{"formula": "SiSn", "sg": "P-6m2, hexagonal", "case": "+1.6% biaxial strain in the (0001) plane, other dimensions held", "xc": "SOGGA11", "E_strain [meV per atom]": 5.689, "average in-plane normal stress (+ tensile, − compressive) [GPa]": 2.182}
{"formula": "scheelite-type BaWO4", "case": "-2% biaxial strain in the (001) plane", "xc": "PET-MAD-S 1.6 (machine-learned potential)", "E_strain [meV per atom]": 4.677, "average in-plane normal stress (+ tensile, − compressive) [GPa]": -2.278}